DFT results

PBE+D3(BJ) run on ordered PtS₀.₅Se₁.₅ (space group P2/m), two-dimensional crystal, thickness of 2 layers finished: cleavage energy = 0.66 J/m²
PET-OMAD-S+D3(BJ) (machine-learned potential) run on InSbSeTe₂ (space group R3m), two-dimensional crystal, thickness of 2 layers finished: cleavage energy = 0.76 J/m²
PET-OMat-S+D3(BJ) (machine-learned potential) run on AlCl₃ (space group C2/m), two-dimensional crystal, thickness 1 layer finished: cleavage energy = 0.19 J/m²
r2SCAN+D3(BJ) run on ordered InSe₀.₇₅S₀.₂₅ (space group Cm), two-dimensional crystal, thickness of 2 layers finished: cleavage energy = 0.25 J/m²
DFT-LDA run on ScFeCl₆ (space group R3), two-dimensional crystal, thickness 1 layer finished: cleavage energy = 0.17 J/m²
SevenNet-0+D3(BJ) (machine-learned potential) run on InGaSSe (space group R3m), two-dimensional crystal, thickness of 2 layers finished: cleavage energy = 0.31 J/m²
PBE+D3(BJ) run on ordered In₀.₅Ga₀.₅Se (space group Cm), two-dimensional crystal, thickness 1 layer finished: cleavage energy = 0.29 J/m²
PET-OMat-S+D3(BJ) (machine-learned potential) run on BiSbSe₃ (space group R3m), two-dimensional crystal, thickness of 2 layers finished: cleavage energy = 0.38 J/m²
PET-OMAD-S+D3(BJ) (machine-learned potential) run on 2H-SnS2 (space group P-3m1), sheet, 3 layers finished: cleavage energy = 0.53 J/m²
PBE+D3(BJ) run on WSeS (space group P3̄m1), two-dimensional crystal, thickness of 3 layers finished: cleavage energy = 0.60 J/m²
PBE+D3(BJ) run on PbO (space group Pmn21), sheet, 1 layer finished: cleavage energy = 0.40 J/m²
PBE+D3(BJ) run on CeLaTeI₂ (space group R3m), two-dimensional crystal, thickness of 2 layers finished: cleavage energy = 0.25 J/m²
PBE+D3(BJ) run on ZrSnS4 (space group P2/m), sheet, 2 layers finished: cleavage energy = 0.37 J/m²
PET-OMat-S+D3(BJ) (machine-learned potential) run on ordered InSe₀.₅S₀.₅ (space group R3m), two-dimensional crystal, thickness of 4 layers finished: cleavage energy = 0.31 J/m²
rVV10 run on ordered W₀.₅Mo₀.₅O₃ (space group Amm2), two-dimensional crystal, thickness of 2 layers finished: cleavage energy = 0.45 J/m²
DFT-LDA run on Janus SnSSe (space group P3m1), sheet, 2 layers finished: cleavage energy = 0.19 J/m²
PBE+D3(BJ) run on 1T-TaS2 (space group P-3m1), sheet, 3 layers finished: cleavage energy = 0.62 J/m²
PBE+D3(BJ) run on Bi₂O₂BrCl (space group Imma), two-dimensional crystal, thickness of 2 layers finished: cleavage energy = 0.36 J/m²
DFT-LDA run on In₂GaTe₄ (space group P3m1), two-dimensional crystal, thickness 1 layer finished: cleavage energy = 0.31 J/m²
DFT-LDA run on ZrTe₂ (space group P3̄m1), two-dimensional crystal, thickness of 2 layers finished: cleavage energy = 0.37 J/m²
MACE-MPA-0+D3(BJ) (machine-learned potential) run on α-TiNBr (space group Pmmn), sheet, 2 layers finished: cleavage energy = 0.26 J/m²
PBE+D3(BJ) run on ordered Mg₀.₅Cd₀.₅Cl₂ (space group C2/m), two-dimensional crystal, thickness of 2 layers finished: cleavage energy = 0.20 J/m²
r2SCAN+D3(BJ) run on BiSb₃Se₃Te₃ (space group Cm), two-dimensional crystal, thickness 1 layer finished: cleavage energy = 0.33 J/m²
DFT-LDA run on LiOH (space group P4/nmm), two-dimensional crystal, thickness of 2 layers finished: cleavage energy = 0.32 J/m²
PET-OMAD-S+D3(BJ) (machine-learned potential) run on gamma-ZnCl₂, two-dimensional crystal, thickness of 2 layers finished: cleavage energy = 0.27 J/m²
PBE+D3(BJ) run on ZrSSe (space group P3̄m1), two-dimensional crystal, thickness 1 layer finished: cleavage energy = 0.44 J/m²
DFT-LDA run on PbZnTe₂ (space group P6₃mc), two-dimensional crystal, thickness 1 layer finished: cleavage energy = 0.19 J/m²
r2SCAN+D3(BJ) run on WMoS₂Se₂ (space group Pm), two-dimensional crystal, thickness 1 layer finished: cleavage energy = 0.46 J/m²
rev-vdW-DF2 run on C (space group R-3m), sheet, 3 layers finished: cleavage energy = 0.36 J/m²
PBE+D3(BJ) run on 2H-NbS₂, two-dimensional crystal, thickness of 2 layers finished: cleavage energy = 0.54 J/m²
rVV10 run on α-GeSe (space group Pnma), sheet, 3 layers finished: cleavage energy = 0.50 J/m²
rev-vdW-DF2 run on beta-GaS (space group P6₃/mmc), two-dimensional crystal, thickness of 2 layers finished: cleavage energy = 0.27 J/m²